Computed values

DFT-HSE06 predicts that an As-for-Si substitution paired with an O-site vacancy in α-quartz SiO2 (remark: the host may rearrange around As_Si–v_O(+1)) has a net spin moment (charge +1) of 0 μB.
DFT-HSE06 gives substitutional Al paired with substitutional Au in Si-I (remark: another spin is within 0.1 eV) a net spin moment (charge 0) of 2 μB.
DFT-HSE06 gives a Ba-for-Hf substitution paired with a Sr-for-Hf substitution in monoclinic HfO2 a net spin moment (charge -2) of 0 μB and a net spin moment (charge -4) of 0 μB.
DFT-HSE06 predicts that a Ge-for-Y substitution in cubic Y2O3 (remark: some electrons of Ge_Y(-2) may be the host's own) has a net spin moment (charge -2) of 1 μB.
DFT-HSE06 predicts that a W-for-Hf substitution paired with a Zr-site vacancy in HfZrO4 (space group Pc) (an ordered alloy) (remark: some electrons of W_Hf–v_Zr(-8) may be the host's own; W_Hf–v_Zr(-8) may not be converged; the host may rearrange around W_Hf–v_Zr(-8); a level of W_Hf–v_Zr may be missing) has a net spin moment (charge -8) of 0 μB.
DFT-HSE06 gives Ga on Zr's site next to a vacancy of O in monoclinic ZrO2 (space group P21/c) a net spin moment (charge +2) of 1 μB, a net spin moment (charge +1) of 0 μB, a net spin moment (charge -1) of 0 μB, a net spin moment (charge -2) of 1 μB and a net spin moment (charge -3) of 0 μB.
DFT-HSE06 predicts that a Sc-for-Si substitution in 4H-SiC has a net spin moment (charge 0) of 1 μB and a net spin moment (charge -1) of 0 μB.
DFT-HSE06 gives a Fe-for-Ga substitution paired with a Ge-for-Ga substitution in wurtzite GaN (space group P6_3mc) a net spin moment (charge +1) of 5 μB and a net spin moment (charge 0) of 4 μB.